| Compound | Symmetry | Case | Theory | Result |
|---|---|---|---|---|
| ordered Ga0.5Al0.5Sb | I-42d, no. 122 | 300 K | r²SCAN+rVV10 | lattice thermal conductivity (a) 43 W/(m K); lattice thermal conductivity (b) 43 W/(m K); lattice thermal conductivity (c) 40 W/(m K) |
| lithium ruthenium oxide Li3RuO4 | P2/c, no. 13 | 300 K | r²SCAN | lattice thermal conductivity within one 100 nm grain (a) 2.7 W/(m K); lattice thermal conductivity within one 100 nm grain (b) 2.6 W/(m K); lattice thermal conductivity within one 100 nm grain (c) 3.3 W/(m K) |